When CaTl2Br8 (C2/m) is calculated with r²SCAN+rVV10, the energy above the ground-state hull is 49 meV per atom, the energy of cohesion is 2.70 eV/atom, the D_calc is 4.77 g/cm3 and the heat of formation with spin-orbit effects included is -0.989 eV/atom. We ran r2SCAN on FeMn5V4 (P4/mmm) and found that its cell volume per atom is 13.1 Å^3/atom. We ran r2SCAN on Pd6ZrTe (P4/mmm) and found that its mean imaginary part of the interband dielectric function from 800 to 2500 nm is 28. We ran r2SCAN on TiAc4O4Se4 (C2/m) and found that its NN Ti–O separation is 1.88 Å, its NN Ac–O separation is 2.44 Å, its NN Ti–Se separation is 2.71 Å and its NN Ac–Se separation is 3.19 Å. We ran r²SCAN+U on TiPO4 (Pnma) and found that its b-axis hole effective mass is 2.9 mₑ and its hole effective mass along the c axis is 42 mₑ. When Zn2CaSr2Ge2 (R-3m) is calculated with r²SCAN+rVV10, the ρλ product along the least favorable axis is 77.4 ×10⁻¹⁶ Ω m². We ran HSE06 on CuK4P2S8 (P-1) and found that its calculated Eg (direct) is 1.96 eV. We ran r2SCAN on Sr3ZnAl4 (Pmmn) and found that its mean Bader atomic volume of strontium is 22.7 Å3, its mean Bader atomic volume of zinc is 28.0 Å3 and its mean Bader atomic volume of aluminum is 32.1 Å3.